compound	symmetry	functional	remark	result
hexagonal Yb3Si5 (10-10)/4H-CdBr2 (0001) [4H polytype] stack	-	r2SCAN+rVV10	-	shortest film–substrate distance 3.06 Å; interface dipole -0.529 eV
In0.8125Ga0.1875As/AlAs on In0.375Al0.625As(001)	-	HSE06 + spin-orbit coupling	-	CBO (AlAs relative to In0.8125Ga0.1875As) 0.721 eV; VBO (In0.8125Ga0.1875As relative to AlAs) 0.583 eV; calculated bandgap of In0.8125Ga0.1875As 0.433 eV; calculated bandgap of AlAs 1.74 eV
Im-3m Fe(100) on F-43m AlSb(100), fit 2	-	r2SCAN+rVV10	this method failed a lab check: work of separation	work per unit area to separate the interface into two free surfaces 2.12 J m⁻²
hexagonal Co (10-10)/cubic KMgF3 (100) stack	-	r2SCAN+rVV10	-	shortest film–substrate distance 2.19 Å; interface dipole 1.00 eV
cubic InAs (110)/cubic Si (110) stack, coincidence cell 2	-	r2SCAN+rVV10	-	work per unit area to separate the interface into two free surfaces 1.66 J m⁻²; shortest film–substrate distance 2.36 Å; interface dipole -0.654 eV
half-Heusler VFeSb (100)/orthorhombic LaOS (201) stack	-	r2SCAN+rVV10 with HSE06 band edges	-	VBO (VFeSb relative to LaOS) 0.00765 eV; CBO (VFeSb relative to LaOS) -1.06 eV
orthorhombic antiperovskite Sr3SiO (010)/orthorhombic GeAsSe (001) stack	-	r2SCAN+rVV10 with HSE06 band edges	-	VBO (Sr3SiO relative to GeAsSe) 1.73 eV; CBO (Sr3SiO relative to GeAsSe) 0.140 eV
hexagonal Ru (0001)/orthorhombic InPO4 (010) stack	-	r2SCAN+rVV10	-	shortest film–substrate distance 2.04 Å; interface dipole -1.48 eV
hexagonal Ti (10-10)/cubic BaS (100) interface	-	r2SCAN+rVV10 with HSE06 band edges	this method failed a lab check: a barrier's change between two metals on one substrate	electron barrier height 0.259 eV; hole barrier height 2.81 eV
film of Gd on BeTe (110)	-	r2SCAN with HSE06 band edges	this method failed a lab check: a barrier's change between two contacts on one III–V crystal; this method failed a lab check: a barrier's change between two nitrides or other such compounds on Si or Ge; 4f levels left out	electron barrier height 0.854 eV; hole barrier height 1.55 eV
trigonal CaI2 (0001)/trigonal CaCd2Sb2 (0001) stack	-	r2SCAN+rVV10 with HSE06 band edges	-	VBO (CaI2 relative to CaCd2Sb2) -3.69 eV; CBO (CaI2 relative to CaCd2Sb2) 0.00699 eV
PdInSn	Fmmm	r2SCAN	-	G-modulus 34 GPa; Young's modulus (Y) 91 GPa
rhombohedral TlBiTe2 (0001)/monoclinic Zn3Mo2O9 (001) stack	-	r2SCAN+rVV10	-	work per unit area to separate the interface into two free surfaces 0.430 J m⁻²; shortest film–substrate distance 2.73 Å; interface dipole -0.443 eV
rhombohedral GeSb2Te4 (0001)/orthorhombic K2PtS2 (013) stack	-	r2SCAN+rVV10 with HSE06 band edges	-	VBO (GeSb2Te4 relative to K2PtS2) 0.671 eV; CBO (GeSb2Te4 relative to K2PtS2) -1.51 eV
MoSeS/WS2 bilayer	-	r2SCAN+rVV10 with HSE06 band edges	-	CBO (MoSeS relative to WS2) -0.554 eV
orthorhombic Ca2SnO4 (101)/rhombohedral BaTiO3 (11-20) stack	-	r2SCAN+rVV10	-	work per unit area to separate the interface into two free surfaces 1.13 J m⁻²; shortest film–substrate distance 1.77 Å; interface dipole -1.67 eV
Fd-3m C(110) on Pmc21 ScAlN2(110) [wurtzite (10-10)], fit 2	-	r2SCAN+rVV10 with HSE06 band edges	-	VBO (C relative to ScAlN2) 1.23 eV; CBO (C relative to ScAlN2) 2.32 eV
rhombohedral BaSnF6 (01-12)/cubic ZrO2 (110) stack	-	r2SCAN+rVV10 with HSE06 band edges	-	VBO (BaSnF6 relative to ZrO2) -3.65 eV; CBO (BaSnF6 relative to ZrO2) -0.898 eV
Ta5WC3	P3m1	r2SCAN	-	volume 14 Å³ per atom
Pnma SnSe(100) on Pbcm TlF(100)	-	r2SCAN+rVV10	-	work per unit area to separate the interface into two free surfaces 0.318 J m⁻²; shortest film–substrate distance 3.44 Å; interface dipole 0.228 eV
Fddd TiSi2(111) on P42/mnm ZnSb2O6(100)	-	r2SCAN+rVV10	this method failed a lab check: work of separation	work per unit area to separate the interface into two free surfaces 2.50 J m⁻²
body-centered tetragonal In (001)/orthorhombic AlInN2 (010) [wurtzite (10-10)] stack	-	r2SCAN+rVV10	this method failed a lab check: work of separation	work per unit area to separate the interface into two free surfaces 1.63 J m⁻²
cubic ZrMo2 (100)/trigonal BaSb2O6 (10-12) stack	-	r2SCAN+rVV10	-	shortest film–substrate distance 1.84 Å; interface dipole -0.608 eV
ZnPS3/In2Se3-oct bilayer	-	r2SCAN+rVV10 with HSE06 band edges	this method failed a lab check: barrier for holes	VBO (In2Se3-oct relative to ZnPS3) -0.107 eV